First-principles data

According to HSE, a random alloy of Hf0.625Zr0.375O2 (Pbca) has a theoretical bandgap energy of 5.64 eV. At the r²SCAN level, the (010) surface plane of orthorhombic EuPdIn2 (No. 63) (outermost layer Eu, subsurface 2 In) shows a direction-averaged surface stress (tensile positive) of 0.9 N/m. At the r²SCAN level, the (10-1) surface of BaMo3O10 (P21/c) (ending in 2 O over O, Mo, MoO, O, half a plane of O, Ba, O, Mo, 2 O, O, 2 O, O and Mo, pattern: 1 of 2 that end so) shows an occupied surface-state level above the bulk VBM of 0.41 eV and a direction-averaged surface stress (tensile positive) of 0.3 N/m. According to r²SCAN, the (110) surface of BaGaSbO5 (C2/c) (ending in O over Ba) has an occupied surface-state level above the bulk VBM of 1.03 eV and a direction-averaged surface stress (tensile positive) of 0.2 N/m. At the HSE level, an Al_{Zr}-C_{O} pair in monoclinic ZrO2 (remark: the host may rearrange around Al_Zr–C_O(+5); Al_Zr–C_O(+5) may not be converged; shallow levels aren't counted) shows a most positive stable net charge of 5 e. According to HSE, the (100) surface of MgZnSe2 (Pmn21) (ending in MgZnSe2 over MgZnSe2, from the bulk band edges) has a conduction band minimum below the vacuum level of 3.55 eV. When V2O3 (R-3c) is measured, the work function is 4.9 eV (photoemission spectroscopy). According to r²SCAN, the (01-12) surface plane of corundum-type V2O3 (outermost layer O, subsurface V) has a vacuum work function of 3.88 eV. At the HSE level, the (001) surface plane of triclinic Ag2F5 (No. 2) (outermost layer F, subsurface F and F, from the bulk band edges) shows a conduction band minimum below the vacuum level of 8.42 eV. According to r2SCAN with HSE06 band edges, the Te_{i} defect in tetragonal Sr2TeF2 (No. 139) (remark: further charges may be stable) has a number of unpaired electrons per defect of charge 0 of 0.00, a number of unpaired electrons per defect of charge -1 of 1 and a number of unpaired electrons per defect of charge -2 of 0.00. According to r2SCAN with HSE06 band edges, Ta on Zr's site in RbZr2(PO4)3 (R-3c) has a zero-phonon transition energy for hole capture by the q = 0 defect of 4.76 eV, a Franck-Condon shift dFC for capture of a hole by a center of charge 0 of 1.10 eV, a mean phonon energy ħω for hole capture at q = 0 of 112 meV, a lower-bound Huang-Rhys factor for capture of a hole by the defect with charge 0 of 9.8, a classical hole capture barrier from the configuration coordinate diagram (initial charge 0) of 3.05 eV and an emission peak energy for radiative hole capture in charge state 0 of 3.66 eV. According to r²SCAN, the (210) surface of CuS2 (Pa-3) (ending in half a plane of S over half a plane of Cu, half a plane of S and S) has a displacement of surface sulfur atoms away from the middle of the slab of 0.10 Å. At the r2SCAN with HSE06 band edges level, N on O's site in WSb2O6 (P-1) (site 2i at 0.02 0.74 0.94) shows a number of unpaired electrons per defect of charge +3 of 0.00, a number of unpaired electrons per defect of charge +2 of 1, a number of unpaired electrons per defect of charge +1 of 0.00 and a number of unpaired electrons per defect of charge -1 of 0.00.